Relaxed structures from a DFT study of a Si vacancy near the interface of SiO2 on relaxed Si0.5Ge0.5(001)

They can include metastable forms and reference structures, such as a clean host or a free molecule. Learned potentials proposed many of the starting structures, and made any amorphous part.

A periodic cell (Ge47H4O72Si88, charge -1, net moment 1 μB), relaxed in r2SCAN:
211
Lattice="11.1006 0 0 0 11.1006 0 0.0499 0.6202 30.3851" pbc="T T T"
O 10.589 5.241 0.087
O 3.386 0.095 0.399
O 10.957 0.489 0.455
Ge 6.626 1.161 0.509
Ge 1.758 7.291 0.491
O 5.137 9.284 0.535
Si 4.779 4.836 0.704
Si 6.669 6.38 0.676
Si 9.504 4.247 0.806
Si 9.94 10.337 0.774
Si 0.649 1.756 1.238
Si 5.846 8.358 1.701
Si 2.631 0.5 1.849
Ge 5.691 2.969 1.898
Si 2.936 5.729 1.882
Ge 0.158 8.603 1.855
Si 8.249 0.184 2.019
Si 8.29 5.67 2.211
Ge 1.434 4.094 2.94
Ge 9.872 1.693 3.042
Ge 4.312 7.176 3.205
Si 1.588 9.924 3.241
Ge 4.201 1.616 3.277
Ge 9.83 7.16 3.274
Si 7.039 9.743 3.258
Si 7.041 4.21 3.475
Ge 0.152 5.605 4.519
Ge 0.079 0.169 4.575
Si 2.847 3.027 4.635
Si 2.931 8.547 4.626
Ge 5.607 11.179 4.587
Si 8.554 2.936 4.686
Ge 5.598 5.684 4.696
Si 8.449 8.507 4.689
Ge 1.529 7.072 5.95
Ge 7.108 1.483 5.975
Ge 1.508 1.566 6.003
Si 9.838 4.357 6.046
Si 9.806 9.898 6.032
Si 4.192 4.328 6.073
Ge 7.073 7.085 6.055
Si 4.227 9.889 6.061
Ge 5.68 2.947 7.379
Ge 0.117 2.971 7.431
Si 2.841 5.696 7.434
Si 8.43 5.674 7.437
Ge 0.122 8.502 7.389
Ge 5.65 8.526 7.433
Si 2.848 11.245 7.423
Si 8.428 11.214 7.434
Ge 4.232 1.555 8.802
Ge 9.779 1.552 8.814
Si 1.498 4.335 8.836
Si 7.062 4.309 8.82
Ge 4.21 7.109 8.813
Ge 9.776 7.11 8.814
Si 1.506 9.872 8.825
Si 7.053 9.885 8.83
Si 2.873 2.978 10.203
Si 8.423 2.954 10.213
Ge 0.062 5.671 10.221
Ge 5.619 5.68 10.197
Si 2.857 8.508 10.226
Si 8.389 8.517 10.203
Ge 0.088 11.235 10.227
Ge 5.64 11.249 10.225
Ge 1.512 1.585 11.623
Ge 7.061 1.578 11.636
Si 4.201 4.339 11.608
Si 9.752 4.31 11.623
Ge 1.481 7.073 11.616
Ge 7.016 7.111 11.606
Si 4.223 9.878 11.603
Si 9.737 9.872 11.586
Ge 5.647 3.045 13.007
Si 2.814 5.641 13.034
Si 8.365 5.676 12.975
Ge 5.586 8.507 13.036
Ge 11.109 8.477 12.955
Si 8.414 11.232 13.012
Si 2.888 11.252 12.982
Ge 0.079 2.995 13.052
Si 1.426 9.88 14.24
Ge 4.292 1.58 14.373
Ge 9.747 1.573 14.429
Ge 9.729 7.013 14.392
Ge 4.107 7.091 14.426
Si 7.061 9.85 14.388
Si 1.475 4.32 14.522
Si 6.983 4.456 14.454
Si 2.648 8.513 15.708
Si 2.84 2.853 15.839
Si 8.347 3.035 15.756
Si 8.395 8.465 15.773
Ge 0.112 11.211 15.751
Ge 5.743 11.255 15.787
Ge 0.072 5.743 15.948
Ge 5.556 5.839 15.915
Ge 3.78 10.25 16.837
Si 2.039 0.842 16.959
Si 10.202 9.418 16.953
Si 7.154 1.592 17.138
Si 0.848 7.761 17.094
Si 4.24 4.249 17.16
Ge 9.824 4.146 17.304
Si 6.953 7.318 17.29
H 10.811 3.07 17.778
O 8.397 0.97 18.054
O 7.633 6.173 18.221
O 3.317 5.115 18.264
H 3.975 9.865 18.298
Si 5.484 2.647 18.384
O 6.376 8.412 18.393
O 9.784 9.864 18.497
O 1.864 0.75 18.627
O 4.385 1.509 18.849
O 1.049 7.651 18.755
Si 8.784 5.422 19.064
Si 8.891 11.025 19.183
O 0.893 5.146 19.385
O 2.326 3.033 19.54
Si 2.405 4.613 19.507
Si 2.927 1.554 19.552
O 9.835 6.555 19.588
O 6.046 3.265 19.775
Si 0.337 6.616 19.781
Si 6.525 9.13 19.842
O 7.531 10.39 19.798
O 9.789 0.672 20.324
O 8.062 4.787 20.388
O 5.064 9.636 20.369
Si 6.581 4.314 20.86
O 2.972 5.081 20.932
O 5.535 5.544 20.965
O 7.099 8.125 20.997
O 3.103 1.093 21.079
O 0.699 6.916 21.321
O 3.822 7.508 21.272
Si 4.119 5.963 21.616
Si 4.279 9.005 21.653
Si 10.33 11.392 21.811
O 9.969 9.828 21.988
O 2.967 9.83 22.084
O 0.825 11.525 22.075
O 6.622 3.552 22.272
Si 2.425 11.353 22.274
Si 6.834 8.157 22.603
O 5.398 8.898 22.846
O 9.53 1.173 22.904
Si 0.387 6.646 22.88
O 6.813 6.635 23.13
O 10.864 5.189 23.233
O 4.017 5.702 23.212
O 10.301 7.624 23.323
Si 9.592 9.045 23.344
O 7.982 8.942 23.42
O 2.914 0.736 23.735
O 1.731 6.88 23.745
Si 6.279 3.162 23.8
O 4.857 2.437 24
O 7.372 2.061 24.221
Si 8.96 1.843 24.264
O 9.665 3.265 24.447
Si 3.054 6.231 24.419
Si 9.982 4.827 24.554
Si 7.055 5.978 24.596
O 10.168 9.798 24.622
O 6.334 4.528 24.676
O 8.64 5.718 24.724
Si 3.847 1.484 24.834
O 3.841 7.381 25.239
O 2.663 5.015 25.398
O 9.218 0.917 25.556
O 2.888 2.426 25.737
O 6.441 7.039 25.67
O 10.869 5.091 25.869
Si 10.106 10.728 25.919
O 4.633 11.58 25.852
O 0.511 11.2 26.248
Si 5.036 7.595 26.32
Si 3.031 3.859 26.471
O 5.052 9.153 26.77
O 4.537 4.093 26.995
Si 4.387 10.598 27.144
O 9.499 9.894 27.169
O 2.785 10.489 27.313
Si 10.598 5.12 27.458
O 4.76 6.671 27.617
Si 1.349 11.124 27.633
O 9.107 5.689 27.74
O 2.141 3.88 27.806
O 6.697 4.856 28.049
O 10.743 3.62 28.088
Si 5.114 5.149 28.071
O 0.57 6.155 28.103
O 1.356 1.479 28.3
Si 10.143 9.591 28.63
O 0.593 10.08 28.606
O 4.931 11.157 28.579
Si 1.055 3.021 28.654
Si 7.936 5.516 28.837
O 10.16 8.043 29.047
O 4.493 4.949 29.542
O 7.405 6.904 29.525
Si 0.21 6.955 29.482
H 7.361 2.265 29.619
O 9.34 10.447 29.732
O 8.454 4.509 29.999
H 2.759 8.909 30.22
Si 4.915 11.352 30.225
O 1.124 3.252 30.255

A periodic cell (Ge47H4O72Si88, charge -1, net moment 1 μB), relaxed in r2SCAN:
211
Lattice="11.1006 0 0 0 11.1006 0 0.0499 0.6202 30.3851" pbc="T T T"
O 10.482 5.52 0.105
O 3.477 11.102 0.399
Ge 6.634 1.199 0.546
Ge 1.797 7.333 0.457
O 5.266 9.26 0.46
O 10.955 0.685 0.577
Si 4.637 4.871 0.686
Si 6.585 6.333 0.677
Si 9.99 10.466 0.847
Si 9.537 4.5 0.951
Si 1.003 1.773 1.072
Si 5.836 8.313 1.681
Si 2.731 0.402 1.847
Ge 0.149 8.62 1.831
Ge 5.627 3.01 1.887
Si 2.735 5.604 1.899
Si 8.216 0.198 2.079
Si 8.134 5.717 2.287
Ge 11.017 3.385 2.498
Ge 4.202 7.105 3.103
Ge 9.754 7.178 3.25
Ge 4.179 1.622 3.287
Si 7.005 9.698 3.264
Si 1.542 9.912 3.264
Ge 9.579 1.629 3.454
Si 6.947 4.181 3.54
Ge 11.027 5.367 4.397
Si 2.854 8.453 4.596
Ge 5.529 11.111 4.618
Ge 0.021 0.123 4.656
Si 2.817 2.931 4.748
Ge 5.476 5.665 4.689
Si 8.392 8.474 4.74
Si 8.252 2.867 4.946
Ge 1.446 6.885 5.843
Ge 1.44 1.508 6.08
Si 4.141 4.279 6.124
Si 9.686 4.278 6.125
Ge 6.986 7.028 6.062
Si 4.128 9.797 6.065
Si 9.747 9.836 6.087
Ge 6.898 1.373 6.153
Si 2.753 5.625 7.446
Ge 0.052 8.359 7.361
Ge 0.028 2.919 7.479
Ge 5.545 2.881 7.501
Si 8.326 5.639 7.491
Ge 5.578 8.472 7.45
Si 8.359 11.143 7.501
Si 2.777 11.152 7.466
Ge 4.135 7.047 8.821
Si 1.434 9.752 8.827
Ge 4.111 1.48 8.879
Ge 9.71 1.488 8.863
Si 6.986 4.247 8.875
Si 1.419 4.281 8.87
Ge 9.699 7.049 8.85
Si 6.978 9.815 8.873
Ge 5.542 5.625 10.226
Si 8.324 8.459 10.241
Ge 0.029 11.147 10.236
Si 2.777 2.921 10.254
Si 8.364 2.9 10.257
Ge 11.094 5.618 10.255
Si 2.8 8.438 10.251
Ge 5.576 11.194 10.264
Si 4.136 4.279 11.64
Ge 1.428 7.013 11.644
Ge 6.953 7.047 11.631
Si 4.166 9.816 11.629
Si 9.677 9.815 11.615
Ge 1.439 1.512 11.652
Ge 7.001 1.525 11.67
Si 9.697 4.253 11.661
Ge 5.596 2.999 13.038
Si 8.311 5.624 13.002
Ge 11.066 8.429 12.975
Si 2.842 11.204 13.004
Si 8.367 11.186 13.039
Ge 0.029 2.936 13.082
Si 2.768 5.588 13.063
Ge 5.539 8.455 13.058
Si 1.386 9.836 14.255
Ge 4.25 1.53 14.403
Ge 4.07 7.041 14.447
Ge 9.691 6.962 14.401
Si 7.018 9.801 14.405
Ge 9.701 1.526 14.457
Si 1.441 4.263 14.543
Si 6.936 4.411 14.486
Si 2.622 8.476 15.713
Si 8.318 3 15.779
Si 8.374 8.427 15.774
Ge 0.084 11.175 15.768
Ge 5.712 11.207 15.81
Si 2.816 2.818 15.875
Ge 0.046 5.7 15.948
Ge 5.525 5.809 15.947
Ge 3.744 10.208 16.86
Si 2.01 0.808 16.98
Si 10.184 9.373 16.954
Si 7.141 1.542 17.149
Si 0.83 7.717 17.084
Si 4.222 4.22 17.201
Ge 9.808 4.121 17.312
Si 6.944 7.298 17.294
H 10.795 3.049 17.796
O 8.398 0.924 18.049
O 7.634 6.172 18.24
O 3.298 5.065 18.32
H 3.932 9.816 18.321
Si 5.488 2.611 18.397
O 6.382 8.424 18.371
O 9.786 9.816 18.502
O 1.839 0.728 18.648
O 1.057 7.618 18.738
O 4.356 1.497 18.831
Si 8.801 5.419 19.062
Si 8.916 10.997 19.184
O 0.892 5.139 19.479
Si 2.915 1.526 19.564
O 2.293 2.997 19.611
Si 2.395 4.578 19.576
O 9.844 6.552 19.6
O 6.091 3.178 19.794
Si 0.345 6.628 19.804
Si 6.551 9.116 19.83
O 7.566 10.368 19.826
O 9.847 0.656 20.293
O 8.099 4.746 20.372
O 5.102 9.639 20.372
Si 6.627 4.26 20.848
O 5.568 5.482 20.905
O 7.113 8.064 20.945
O 2.994 5.041 20.994
O 3.152 1.032 21.069
O 3.869 7.474 21.168
O 0.711 7.028 21.321
Si 4.179 5.945 21.579
Si 4.313 8.957 21.624
Si 10.385 11.391 21.786
O 9.955 9.85 21.988
O 3.009 9.773 22.092
O 0.883 11.466 22.069
O 6.702 3.529 22.272
Si 2.482 11.302 22.273
Si 6.865 8.068 22.552
O 5.424 8.791 22.818
O 9.634 1.223 22.864
Si 0.517 6.787 22.904
O 6.876 6.545 23.074
O 4.168 5.773 23.188
O 11.016 5.337 23.286
O 8.009 8.841 23.372
Si 9.596 9.092 23.363
O 10.503 7.79 23.456
O 3.003 0.711 23.714
O 1.914 7.006 23.68
Si 6.402 3.126 23.802
O 4.972 2.413 23.986
Si 9.085 1.943 24.201
O 7.477 1.999 24.213
O 9.635 3.435 24.204
Si 3.184 6.29 24.379
Si 10.065 4.931 24.538
Si 7.159 5.971 24.568
O 9.961 9.961 24.636
O 6.52 4.484 24.689
O 8.758 5.867 24.719
Si 3.943 1.466 24.802
O 2.74 5.024 25.263
O 3.942 7.372 25.302
O 9.53 1.211 25.565
O 6.534 7.032 25.626
O 3.001 2.446 25.674
O 4.703 11.559 25.833
O 10.884 5.013 25.917
Si 10.183 10.883 25.91
O 0.669 11.072 26.147
Si 5.171 7.585 26.344
Si 3.136 3.904 26.355
O 5.197 9.15 26.775
O 4.622 4.162 26.929
Si 4.493 10.577 27.131
O 9.52 10.189 27.21
O 2.896 10.407 27.313
Si 10.612 5.082 27.508
O 2.19 3.971 27.64
Si 1.472 11.1 27.555
O 4.97 6.676 27.661
O 9.09 5.548 27.802
O 1.516 1.505 28.1
Si 5.17 5.123 28.115
O 0.521 6.19 28.127
O 10.846 3.598 28.155
O 6.715 4.683 28.276
Si 1.226 3.029 28.52
O 5.027 11.183 28.549
Si 10.182 9.778 28.634
O 0.649 10.21 28.617
O 10.161 8.202 28.917
Si 7.99 5.383 28.977
Si 0.179 7.111 29.437
O 4.397 4.949 29.515
O 7.463 6.801 29.599
H 7.427 2.286 29.686
O 9.42 10.614 29.781
O 1.514 3.192 30.095
O 8.619 4.448 30.16
H 2.731 9.04 30.223
Si 5.012 11.333 30.198

A periodic cell (Ge47H4O72Si88), relaxed in r2SCAN:
211
Lattice="11.1006 0 0 0 11.1006 0 0.0499 0.6202 30.3851" pbc="T T T"
H 2.809 8.206 0.019
O 10.521 5.434 0.142
O 5.28 9.242 0.44
O 3.495 11.082 0.383
Ge 6.673 1.161 0.497
O 10.974 0.66 0.575
Ge 1.779 7.217 0.579
Si 4.704 4.823 0.695
Si 6.611 6.328 0.688
Si 10.017 10.437 0.823
Si 9.531 4.456 0.973
Si 1.005 1.766 1.064
Si 5.849 8.319 1.674
Si 2.746 0.398 1.82
Ge 5.705 2.969 1.861
Ge 0.162 8.605 1.864
Si 8.237 0.174 2.049
Si 2.897 5.563 2.026
Si 8.158 5.716 2.3
Ge 10.991 3.331 2.534
Ge 4.212 1.625 3.235
Ge 4.263 7.149 3.169
Ge 9.747 7.195 3.267
Si 7.009 9.714 3.252
Si 1.559 9.925 3.262
Ge 9.562 1.597 3.466
Si 6.962 4.185 3.54
Ge 11.016 5.389 4.427
Si 2.873 3.024 4.622
Si 2.856 8.477 4.614
Ge 5.539 11.129 4.621
Ge 0.039 0.134 4.654
Ge 5.534 5.696 4.713
Si 8.393 8.508 4.748
Si 8.259 2.873 4.947
Ge 1.438 6.916 5.854
Ge 1.446 1.613 5.992
Si 4.14 4.338 6.098
Si 9.671 4.3 6.134
Ge 7.007 7.076 6.085
Si 4.128 9.834 6.064
Si 9.754 9.866 6.09
Ge 6.894 1.395 6.154
Si 2.753 5.66 7.445
Ge 0.048 8.39 7.367
Si 2.783 11.231 7.422
Ge 5.53 2.902 7.486
Ge 0.037 2.955 7.467
Si 8.331 5.675 7.502
Ge 5.576 8.509 7.458
Si 8.363 11.172 7.502
Ge 4.134 7.081 8.819
Si 1.432 9.816 8.794
Ge 4.105 1.517 8.877
Ge 9.716 1.521 8.851
Si 1.423 4.311 8.866
Si 6.971 4.285 8.86
Ge 9.706 7.077 8.861
Si 6.981 9.847 8.873
Si 8.359 2.933 10.238
Ge 5.538 5.659 10.225
Si 2.798 8.489 10.227
Si 8.324 8.487 10.242
Ge 0.029 11.182 10.23
Si 2.774 2.953 10.254
Ge 11.101 5.646 10.255
Ge 5.578 11.227 10.26
Si 4.136 4.31 11.636
Ge 1.43 7.056 11.63
Ge 6.953 7.077 11.63
Si 4.164 9.847 11.62
Si 9.679 9.845 11.608
Ge 1.438 1.541 11.651
Ge 7.004 1.56 11.661
Si 9.694 4.282 11.65
Ge 5.596 3.028 13.031
Si 8.313 5.65 12.995
Ge 11.064 8.458 12.969
Si 2.842 11.229 12.999
Si 8.367 11.216 13.029
Ge 0.022 2.963 13.073
Si 2.768 5.625 13.05
Ge 5.535 8.483 13.053
Si 1.387 9.858 14.251
Ge 4.254 1.552 14.393
Ge 9.692 6.986 14.396
Ge 4.071 7.064 14.444
Si 7.02 9.827 14.395
Ge 9.702 1.548 14.452
Si 1.439 4.293 14.529
Si 6.941 4.435 14.478
Si 2.62 8.496 15.71
Si 8.319 3.022 15.771
Si 8.372 8.45 15.766
Ge 0.082 11.193 15.762
Ge 5.716 11.231 15.803
Si 2.813 2.838 15.856
Ge 0.045 5.722 15.942
Ge 5.529 5.827 15.938
Ge 3.75 10.228 16.85
Si 2.012 0.825 16.968
Si 10.184 9.392 16.952
Si 7.148 1.562 17.146
Si 0.831 7.736 17.087
Si 4.226 4.229 17.179
Ge 9.815 4.133 17.302
Si 6.946 7.315 17.29
H 10.806 3.058 17.768
O 8.408 0.946 18.041
O 7.646 6.183 18.217
O 3.308 5.079 18.293
H 3.94 9.833 18.308
Si 5.483 2.62 18.386
O 6.382 8.431 18.372
O 9.782 9.834 18.495
O 1.841 0.736 18.633
O 1.055 7.627 18.738
O 4.362 1.494 18.817
Si 8.802 5.427 19.052
Si 8.911 11.014 19.182
O 0.898 5.135 19.43
Si 2.404 4.584 19.546
Si 2.92 1.53 19.552
O 2.308 3.004 19.58
O 9.85 6.552 19.594
O 6.064 3.209 19.779
Si 0.352 6.616 19.793
Si 6.547 9.132 19.829
O 7.553 10.391 19.807
O 9.833 0.66 20.303
O 8.091 4.753 20.354
O 5.096 9.651 20.366
Si 6.617 4.281 20.835
O 5.571 5.513 20.908
O 2.998 5.048 20.964
O 7.121 8.096 20.952
O 3.146 1.042 21.061
O 3.855 7.489 21.157
O 0.731 6.961 21.318
Si 4.169 5.962 21.564
Si 4.305 8.968 21.617
Si 10.378 11.381 21.791
O 9.985 9.827 21.98
O 2.997 9.781 22.08
O 0.873 11.488 22.063
O 6.696 3.539 22.253
Si 2.471 11.31 22.261
Si 6.868 8.101 22.559
O 5.414 8.803 22.815
O 9.605 1.181 22.884
Si 0.483 6.713 22.893
O 6.898 6.576 23.075
O 4.137 5.787 23.172
O 11.003 5.252 23.282
Si 9.606 9.054 23.34
O 10.4 7.677 23.369
O 8.002 8.898 23.379
O 2.986 0.705 23.71
O 1.853 6.97 23.714
Si 6.375 3.137 23.778
O 4.954 2.405 23.954
Si 9.061 1.882 24.233
O 7.464 2.038 24.212
O 9.726 3.325 24.343
Si 3.159 6.277 24.376
Si 10.073 4.865 24.557
Si 7.147 5.957 24.555
O 10.096 9.843 24.629
O 6.445 4.499 24.662
O 8.736 5.76 24.717
Si 3.943 1.453 24.784
O 2.756 4.997 25.264
O 3.928 7.357 25.298
O 9.399 1.044 25.567
O 6.537 7.019 25.625
O 3.015 2.418 25.69
O 4.724 11.544 25.802
O 10.901 5.058 25.925
Si 10.183 10.787 25.905
O 0.641 11.115 26.177
Si 5.165 7.571 26.326
Si 3.147 3.88 26.356
O 5.196 9.135 26.76
O 4.625 4.141 26.951
Si 4.5 10.567 27.096
O 9.562 10.039 27.2
O 2.902 10.416 27.282
Si 10.629 5.07 27.511
O 2.195 3.945 27.641
Si 1.478 11.092 27.561
O 4.966 6.67 27.656
O 9.113 5.546 27.833
O 10.847 3.574 28.137
Si 5.169 5.123 28.114
O 1.523 1.477 28.163
O 0.555 6.15 28.161
O 6.716 4.687 28.293
Si 1.226 3.014 28.522
O 5.034 11.167 28.524
Si 10.228 9.709 28.638
O 0.693 10.149 28.613
Si 7.997 5.375 28.985
O 10.211 8.152 29.014
O 4.399 4.966 29.528
Si 0.213 7.036 29.484
H 7.464 2.256 29.641
O 7.48 6.797 29.616
O 9.46 10.583 29.759
O 1.493 3.215 30.103
O 8.602 4.432 30.182
Si 5.023 11.313 30.164

A periodic cell (Ge47H4O72Si88), relaxed in r2SCAN:
211
Lattice="11.1006 0 0 0 11.1006 0 0.0499 0.6202 30.3851" pbc="T T T"
O 10.597 5.142 0.252
O 3.409 0.047 0.395
Ge 6.603 1.161 0.449
O 10.977 0.47 0.454
Ge 1.745 7.259 0.51
O 5.177 9.255 0.476
Si 4.742 4.831 0.714
Si 6.66 6.351 0.706
Si 9.944 10.321 0.754
Si 9.442 4.254 0.981
Si 0.749 1.706 1.159
Si 5.85 8.378 1.697
Si 2.682 0.464 1.843
Ge 0.152 8.604 1.85
Si 8.236 0.225 1.949
Ge 5.681 2.967 1.876
Si 2.933 5.745 1.919
Si 8.247 5.721 2.311
Ge 9.751 1.925 2.848
Ge 1.425 4.132 2.962
Ge 4.279 7.244 3.203
Si 7.033 9.803 3.234
Si 1.555 9.964 3.22
Ge 4.193 1.646 3.275
Ge 9.831 7.204 3.305
Si 6.957 4.249 3.504
Ge 0.077 0.314 4.494
Ge 0.145 5.644 4.542
Ge 5.598 0.115 4.584
Si 2.853 3.077 4.636
Si 2.899 8.607 4.637
Si 8.502 2.997 4.696
Ge 5.55 5.769 4.713
Si 8.427 8.572 4.681
Ge 7.081 1.523 5.978
Ge 1.498 1.638 5.994
Si 9.819 4.4 6.047
Ge 1.514 7.124 5.957
Si 9.786 10.005 5.973
Si 4.177 4.385 6.082
Ge 7.062 7.143 6.053
Si 4.212 9.936 6.058
Si 2.831 0.19 7.415
Si 8.416 0.167 7.429
Ge 0.101 3.02 7.436
Ge 5.666 3.003 7.382
Si 2.823 5.748 7.445
Si 8.416 5.727 7.433
Ge 0.109 8.589 7.355
Ge 5.633 8.572 7.436
Ge 4.213 1.607 8.795
Ge 9.769 1.595 8.815
Si 1.481 4.385 8.839
Si 7.054 4.359 8.819
Ge 4.2 7.153 8.817
Ge 9.762 7.179 8.79
Si 1.495 9.923 8.82
Si 7.039 9.933 8.823
Si 2.858 3.023 10.202
Si 8.413 3 10.21
Ge 0.047 5.732 10.209
Ge 5.61 5.723 10.2
Si 2.845 8.552 10.223
Si 8.375 8.563 10.197
Ge 0.078 11.28 10.228
Ge 5.625 11.296 10.218
Ge 1.506 1.625 11.625
Ge 7.051 1.62 11.63
Si 4.194 4.377 11.606
Si 9.743 4.358 11.615
Ge 1.474 7.115 11.613
Ge 7.009 7.151 11.605
Si 4.215 9.918 11.599
Si 9.73 9.91 11.58
Ge 0.071 3.039 13.046
Ge 5.638 3.08 13.004
Si 2.808 5.677 13.029
Si 8.358 5.713 12.975
Ge 5.577 8.544 13.033
Ge 11.1 8.513 12.95
Si 2.881 11.288 12.982
Si 8.406 11.268 13.003
Si 1.422 9.907 14.236
Ge 4.291 1.611 14.372
Ge 9.742 1.605 14.419
Ge 9.728 7.044 14.388
Ge 4.104 7.12 14.425
Si 7.06 9.882 14.381
Si 1.474 4.354 14.519
Si 6.979 4.484 14.452
Si 2.643 8.538 15.707
Ge 0.104 11.237 15.741
Si 2.836 2.881 15.835
Si 8.346 3.06 15.752
Si 8.394 8.494 15.765
Ge 5.745 11.284 15.78
Ge 0.07 5.773 15.944
Ge 5.552 5.86 15.913
Ge 3.783 10.275 16.825
Si 2.036 0.862 16.942
Si 10.202 9.442 16.951
Si 7.161 1.611 17.14
Si 0.848 7.782 17.105
Si 4.243 4.266 17.162
Ge 9.831 4.166 17.294
Si 6.958 7.335 17.279
H 10.823 3.087 17.75
O 8.398 0.988 18.061
O 7.65 6.194 18.203
O 3.325 5.121 18.273
H 3.979 9.89 18.285
Si 5.482 2.653 18.381
O 6.375 8.426 18.377
O 9.786 9.884 18.492
O 1.856 0.75 18.606
O 4.377 1.511 18.818
O 1.044 7.658 18.764
Si 8.79 5.434 19.055
Si 8.888 11.037 19.189
O 0.9 5.149 19.376
Si 2.924 1.548 19.535
O 2.32 3.025 19.525
Si 2.408 4.605 19.508
O 9.841 6.555 19.598
O 6.033 3.247 19.784
Si 0.344 6.612 19.79
Si 6.529 9.128 19.834
O 7.53 10.392 19.794
O 9.781 0.668 20.342
O 8.061 4.778 20.361
O 5.068 9.628 20.364
Si 6.593 4.296 20.858
O 2.978 5.049 20.94
O 5.545 5.521 20.98
O 7.104 8.11 20.975
O 3.109 1.068 21.053
O 3.819 7.485 21.227
O 0.712 6.88 21.335
Si 4.121 5.948 21.606
Si 4.279 8.975 21.632
Si 10.339 11.368 21.817
O 9.994 9.798 21.984
O 2.968 9.801 22.065
O 0.835 11.509 22.062
Si 2.433 11.326 22.249
O 6.678 3.526 22.266
Si 6.842 8.128 22.582
O 5.392 8.838 22.83
O 9.549 1.126 22.936
Si 0.392 6.617 22.896
O 6.866 6.606 23.111
O 4.023 5.722 23.207
O 10.908 5.15 23.28
O 10.27 7.569 23.303
Si 9.591 9.007 23.327
O 7.979 8.936 23.396
O 2.931 0.706 23.708
Si 6.314 3.134 23.787
O 1.73 6.888 23.767
O 4.903 2.38 23.961
Si 8.999 1.797 24.302
O 7.42 2.068 24.254
Si 3.06 6.227 24.419
O 9.755 3.194 24.509
Si 10.017 4.77 24.587
Si 7.077 5.936 24.573
O 10.176 9.73 24.622
O 6.316 4.506 24.657
O 8.651 5.628 24.73
Si 3.879 1.444 24.794
O 3.857 7.342 25.278
O 2.671 4.988 25.375
O 9.217 0.838 25.583
O 2.939 2.399 25.702
O 6.476 7.001 25.651
O 4.643 11.529 25.819
O 10.865 5.074 25.926
Si 10.107 10.644 25.927
Si 5.084 7.558 26.318
O 0.512 11.122 26.261
Si 3.053 3.83 26.433
O 5.106 9.119 26.762
O 4.538 4.09 27.009
Si 4.404 10.549 27.107
O 9.526 9.778 27.175
O 2.807 10.399 27.291
Si 10.582 5.01 27.506
O 4.856 6.653 27.641
Si 1.371 11.025 27.627
O 2.128 3.814 27.747
O 9.085 5.542 27.827
O 10.739 3.486 28.077
Si 5.106 5.12 28.111
O 6.669 4.725 28.219
O 0.533 6.014 28.231
O 1.401 1.381 28.306
O 4.93 11.142 28.541
Si 1.081 2.93 28.6
Si 10.166 9.495 28.641
O 0.619 9.978 28.609
Si 7.935 5.395 28.941
O 10.155 7.957 29.124
H 7.314 2.278 29.555
O 4.404 4.978 29.558
Si 0.182 6.85 29.58
O 7.441 6.814 29.59
O 9.371 10.402 29.717
O 8.488 4.425 30.146
O 1.184 3.211 30.2
H 2.725 8.854 30.181
Si 4.928 11.325 30.177
